DFT results

With GGA-PBE, we obtain for a neutral In-site vacancy (V_In) in CuAu-I InAlAs2 (32-atom supercell at -2.4% (001) epitaxial strain) a computed width of the largest electronic gap close to E_F of 0.414 eV and a computed ε(lowest unoccupied) − ε(highest occupied) of 0.000 eV.